Simulation summary

Formula, Space group, Case, Method, Calculated band gap Eg [eV]
Zn0.938Cu0.062O, P63mc, random alloy, HSE06, 2.39
SbOF, Pnma, -, r2SCAN+rVV10, 3.33
TiMn2P12, C2/c, -, r2SCAN, 0.00
ZnGexSi1−xP2 (x = 0.875), I-42d, random mixed crystal, HSE06, 1.90
(GaxSc1−x)2O3 (x = 0.875), C2/m, random mixed crystal, HSE06, 4.36
PbZrxHf1−xO3 (x = 0.75), Pbam, random mixed crystal, HSE06, 3.85
LaTixSc1−xO3 (x = 0.75), Pnma, random mixed crystal, HSE06, 2.05
(InxLu1−x)2O3 (x = 0.25), Ia-3, random mixed crystal, HSE06, 4.42